Simulation summary

In₂AlNSb₂ in I4̄m2, -3% biaxial strain in (001), no Poisson relaxation by PBEsol -> electronic DOS in a window of about ±0.2 eV centered on the Fermi energy 0.337 states/eV per atom, ΔE vs. the undeformed cell 21.04 meV per atom, mean biaxial stress (tension positive) -4.596 GPa
HfPd₂Te₄Se₂ in P3m1 by LDA -> electronic DOS in a window of about ±0.2 eV centered on the Fermi energy 0.483 states/eV per atom
TaVSe5 in I4mm, at 1.5 GPa by LDA -> electronic DOS in a window of about ±0.2 eV centered on the Fermi energy 0.642 states/eV per atom
VSiC2 in P3m1, on the lattice of MoSiC2 by PBEsol -> electronic DOS in a window of about ±0.2 eV centered on the Fermi energy 0.535 states/eV per atom
Co2In in P63/mmc, at 16 GPa by WC -> electronic DOS in a window of about ±0.2 eV centered on the Fermi energy 1.643 states/eV per atom, spin polarization near the Fermi level -66.05 %, largest on-site spin moment 1.285 μ_B
Li2PdAg in Fm-3m by PBEsol+SOC -> electronic DOS in a window of about ±0.2 eV centered on the Fermi energy 0.240 states/eV per atom, average Fermi velocity 9.632 10⁵ m/s
HfNbO₄ in P4̄m2, keeping the HfTiO₄ lattice by PBEsol -> electronic DOS in a window of about ±0.2 eV centered on the Fermi energy 0.666 states/eV per atom
WNbS₄ in P6̄m2, keeping the WReS₄ lattice by rev-vdW-DF2 -> electronic DOS in a window of about ±0.2 eV centered on the Fermi energy 0.418 states/eV per atom
CoPt₃Si₄ in Pm, under +3% shear between [010] and [001] by LDA -> electronic DOS in a window of about ±0.2 eV centered on the Fermi energy 0.268 states/eV per atom
FeCoPtNi in Pmmm by BLYP -> electronic DOS in a window of about ±0.2 eV centered on the Fermi energy 0.680 states/eV per atom, average Fermi velocity 3.830 10⁵ m/s, spin polarization near the Fermi level -34.63 %, largest on-site spin moment 2.815 μ_B
WTiO₄ in I4̄m2, under +2.4% shear between [100] and [001] by LDA -> electronic DOS in a window of about ±0.2 eV centered on the Fermi energy 0.328 states/eV per atom
ZnGeN₂ in P6̄m2 by PBE+D3(BJ) (remark: doubtful) -> electronic DOS in a window of about ±0.2 eV centered on the Fermi energy 0.340 states/eV per atom
ScN in Fm3̄m, -2% uniaxial strain parallel to [111] by PBE -> electronic DOS in a window of about ±0.2 eV centered on the Fermi energy 0.028 states/eV per atom
ZrSe₂ in Fm3̄m by PBEsol (remark: doubtful) -> electronic DOS in a window of about ±0.2 eV centered on the Fermi energy 0.528 states/eV per atom
MoReS₄, two-dimensional crystal by LDA -> electronic DOS in a window of about ±0.2 eV centered on the Fermi energy 0.610 states/eV per atom
CO2 in Fm-3m by PBEsol -> electronic DOS in a window of about ±0.2 eV centered on the Fermi energy 0.632 states/eV per atom, average Fermi velocity 4.126 10⁵ m/s, ΔE relative to P6222 2851 meV per atom